According to HSE, Li3ScRh2O6 (#12) has a calculated E_g of 3.43 eV.
At the HSE level, Tl2SeS2 (#36) shows a calculated E_g of 1.21 eV.
At the HSE level, Cs3AgMn2Br8 (#164) shows a calculated E_g of 3.75 eV.
According to r²SCAN, Na4ScSbO6 (C2) has a calculated E_g of 3.78 eV.
At the HSE level, Na3PuI6 (C2) shows a calculated E_g of 2.96 eV.
According to HSE, Sr2Bi2CuO6 (Bi2201) (#66) has a calculated E_g of 0.00 eV.
At the HSE level, Cs2RbSrBr5 (#71) shows a calculated E_g of 4.82 eV.
At the r²SCAN level, Ni2CoSi (#123) shows a calculated E_g of 0.00 eV.
According to HSE, Sr3Ga8Ti3O20 (#2) has a calculated E_g of 1.62 eV.
According to r2SCAN+rVV10, CsAgLaCl5 (#15) has a calculated E_g of 3.89 eV.
According to HSE, KLiMgS2 (#119) has a calculated E_g of 4.16 eV.
At the r²SCAN level, Ti2MnB2 (P4/mbm) shows a calculated E_g of 0.00 eV.
According to HSE, Pb2V3O9 (#1) has a calculated E_g of 3.02 eV.
At the HSE level, FrAmTe2 (#166) shows a calculated E_g of 0.39 eV.
According to HSE, Ce2FePt3Si4 (#115) has a calculated E_g of 0.00 eV.
At the HSE level, rock-salt ScBi (#225) shows a calculated E_g of 0.00 eV.